Simulation summary

We ran DFT-PBE on a neutral Sn vacancy (site 1 of 2) in ordered Sn0.75Ge0.25O2 (Immm) (calculated in a cell of 24 atoms) and found that its average outward relaxation of the first-neighbor shell around the defect is 0.108 Å and its maximum atomic displacement in the host lattice is 0.413 Å.
When a neutral Al vacancy in Al2SbBi (P-4m2) (calculated in a cell of 32 atoms) is calculated with DFT (LDA), the average outward relaxation of the first-neighbor shell around the defect is -0.398 Å and the maximum atomic displacement in the host lattice is 0.485 Å.
When a neutral Ta vacancy in Al12WNbTa2 (Pmmm) (calculated in a cell of 32 atoms) is calculated with DFT-PBEsol, the average outward relaxation of the first-neighbor shell around the defect is -0.038 Å and the maximum atomic displacement in the host lattice is 0.157 Å.
When a neutral Ga-on-In antisite (next to 1 Ga and 3 S) in ordered In0.5Ga0.5S0.25Se0.75 (P3m1) (calculated in a cell of 32 atoms) is calculated with PBE+D3(BJ), the average outward relaxation of the first-neighbor shell around the defect is -0.138 Å and the maximum atomic displacement in the host lattice is 0.146 Å.
We ran DFT-r2SCAN on a neutral Ga vacancy in GaMo2C MAX phase (P63/mmc) (calculated in a cell of 32 atoms) and found that its average outward relaxation of the first-neighbor shell around the defect is 0.003 Å and its maximum atomic displacement in the host lattice is 0.045 Å.
We ran DFT-PBE on a neutral O vacancy (site 3 of 3) in SiO2 (Ima2) (calculated in a cell of 36 atoms) and found that its average outward relaxation of the first-neighbor shell around the defect is -0.351 Å and its maximum atomic displacement in the host lattice is 0.354 Å.
When a neutral Ge vacancy in ordered Ge1.5Si1.5N4 (P-6) (calculated in a cell of 28 atoms) is calculated with DFT-PBEsol, the average outward relaxation of the first-neighbor shell around the defect is 0.025 Å and the maximum atomic displacement in the host lattice is 0.188 Å.
We ran DFT-PBEsol on a neutral Fe-on-Ta antisite in Fe2Ta (Fd-3m) (calculated in a cell of 24 atoms) and found that its average outward relaxation of the first-neighbor shell around the defect is -0.032 Å and its maximum atomic displacement in the host lattice is 0.136 Å.
We ran DFT-r2SCAN on a neutral As vacancy (site 2 of 2) in TiP-type ZrAs (calculated in a cell of 32 atoms) and found that its average outward relaxation of the first-neighbor shell around the defect is 0.086 Å and its maximum atomic displacement in the host lattice is 0.099 Å.
When a neutral Cu vacancy in SnCu3 (P63/mmc) (calculated in a cell of 24 atoms) is calculated with DFT-PBEsol, the average outward relaxation of the first-neighbor shell around the defect is -0.022 Å and the maximum atomic displacement in the host lattice is 0.116 Å.
We ran DFT-PBEsol on a neutral Li vacancy (site 1 of 3) in TaLi5O5 (C2/m) (calculated in a cell of 33 atoms) and found that its average outward relaxation of the first-neighbor shell around the defect is 0.115 Å and its maximum atomic displacement in the host lattice is 0.178 Å.
We ran DFT-r2SCAN on a neutral Al-on-P antisite (site 1 of 3) in ordered AlP0.75As0.25 (Pm) (calculated in a cell of 32 atoms) and found that its average outward relaxation of the first-neighbor shell around the defect is 0.171 Å and its maximum atomic displacement in the host lattice is 0.221 Å.
We ran PBE+D3(BJ) on a neutral Nb-on-Te antisite in NbWSe3Te (P3m1) (24-atom cell) and found that its average outward relaxation of the first-neighbor shell around the defect is -0.075 Å and its maximum atomic displacement in the host lattice is 0.200 Å.
When a neutral Ru vacancy in Al2NiRu (P4/mmm) (calculated in a cell of 32 atoms) is calculated with DFT-PBEsol, the average outward relaxation of the first-neighbor shell around the defect is -0.021 Å and the maximum atomic displacement in the host lattice is 0.049 Å.
We ran DFT-r2SCAN on a neutral O vacancy (site 8 of 8) in SnAl2Zn3O8 (Cm) (calculated in a cell of 28 atoms) and found that its average outward relaxation of the first-neighbor shell around the defect is -0.108 Å and its maximum atomic displacement in the host lattice is 0.279 Å.
When a neutral Si-on-Ge antisite (next to 1 Ge and 3 Si) in ordered Si0.5Ge0.5 (P21/m) (biaxial ε_∥ = +2% in (001) ({110} in cubic indices), 64 atoms/cell) is calculated with DFT-PBEsol, the average outward relaxation of the first-neighbor shell around the defect is -0.039 Å and the maximum atomic displacement in the host lattice is 0.040 Å.
When a neutral N vacancy (next to 6 Sc) in ordered Sc0.75Al0.25N (R-3m) (calculated in a cell of 32 atoms) is calculated with DFT-PBEsol, the average outward relaxation of the first-neighbor shell around the defect is 0.057 Å and the maximum atomic displacement in the host lattice is 0.061 Å.
When a neutral Sb vacancy (next to 6 Te) in GeSb2S2Te2 (R3m) (calculated in a cell of 28 atoms) is calculated with rVV10, the average outward relaxation of the first-neighbor shell around the defect is -0.096 Å and the maximum atomic displacement in the host lattice is 0.377 Å.
We ran PBE+D3(BJ) on a neutral S vacancy (site 1 of 8) in NbW2VS8 (P3m1) (calculated in a cell of 36 atoms) and found that its average outward relaxation of the first-neighbor shell around the defect is -0.021 Å and its maximum atomic displacement in the host lattice is 0.028 Å.
We ran DFT-PBEsol on a neutral O vacancy in HfCdO3 (R3c) (calculated in a cell of 70 atoms) and found that its average outward relaxation of the first-neighbor shell around the defect is -0.087 Å and its maximum atomic displacement in the host lattice is 0.622 Å.
When a neutral Se-on-Sb antisite (site 1 of 5) in BiSb5Se3Te6 (P1) (calculated in a cell of 30 atoms) is calculated with PBE+D3(BJ), the average outward relaxation of the first-neighbor shell around the defect is -0.007 Å and the maximum atomic displacement in the host lattice is 0.230 Å.
We ran DFT-r2SCAN on a neutral Ga vacancy (site 1 of 3) in ordered Ga0.5Al0.5N (Cm) (calculated in a cell of 36 atoms) and found that its average outward relaxation of the first-neighbor shell around the defect is 0.156 Å and its maximum atomic displacement in the host lattice is 0.192 Å.
When a neutral O vacancy (next to 6 Mg) in ZnMg2O3 (P-3m1) (calculated in a cell of 24 atoms) is calculated with DFT-r2SCAN, the average outward relaxation of the first-neighbor shell around the defect is 0.014 Å and the maximum atomic displacement in the host lattice is 0.014 Å.
We ran DFT-PBEsol on a neutral Co-on-Al antisite in L21 AlFeCo2 (calculated in a cell of 32 atoms) and found that its average outward relaxation of the first-neighbor shell around the defect is -0.019 Å and its maximum atomic displacement in the host lattice is 0.021 Å.
When a neutral S vacancy (site 1 of 3) in Sn2S3Te (P3m1) (24-atom cell) is calculated with PBE+D3(BJ), the average outward relaxation of the first-neighbor shell around the defect is 0.017 Å and the maximum atomic displacement in the host lattice is 0.625 Å.
When a neutral Cu vacancy in ScInCu2O4 (P-3m1) (calculated in a cell of 32 atoms) is calculated with DFT-PBEsol, the average outward relaxation of the first-neighbor shell around the defect is 0.090 Å and the maximum atomic displacement in the host lattice is 0.155 Å.
We ran r²SCAN+D3(BJ) on a neutral Se vacancy in ordered Hf0.5Zr0.5SeTe (P-3m1) (calculated in a cell of 24 atoms) and found that its average outward relaxation of the first-neighbor shell around the defect is 0.101 Å and its maximum atomic displacement in the host lattice is 0.102 Å.
When a neutral Ca vacancy in Mn2CaTe3 (P-3m1) (calculated in a cell of 24 atoms) is calculated with DFT-PBEsol (remark: not the ground state), the average outward relaxation of the first-neighbor shell around the defect is 0.032 Å and the maximum atomic displacement in the host lattice is 0.071 Å.
We ran DFT-PBE on a neutral Ta-on-Mo antisite (site 1 of 2) in MoTaN2 (P-3m1) (calculated in a cell of 32 atoms) and found that its average outward relaxation of the first-neighbor shell around the defect is 0.000 Å and its maximum atomic displacement in the host lattice is 0.023 Å.
We ran DFT-r2SCAN on a neutral Mg vacancy in NaCl-type MgSe (calculated in a cell of 32 atoms) and found that its average outward relaxation of the first-neighbor shell around the defect is 0.064 Å and its maximum atomic displacement in the host lattice is 0.064 Å.
We ran DFT-PBE on a neutral As vacancy (6-fold site) in Ti2GaAs3 (P-6m2) (24-atom cell) and found that its average outward relaxation of the first-neighbor shell around the defect is 0.078 Å and its maximum atomic displacement in the host lattice is 0.105 Å.
We ran DFT-PBE on a neutral P-on-As antisite (site 2 of 3) in ordered InP0.125As0.875 (R3) (calculated in a cell of 32 atoms) and found that its average outward relaxation of the first-neighbor shell around the defect is -0.068 Å and its maximum atomic displacement in the host lattice is 0.087 Å.